Computed values

* YPd12Bi3 (space group P4/mmm): DFT (r2SCAN) K_0 140 GPa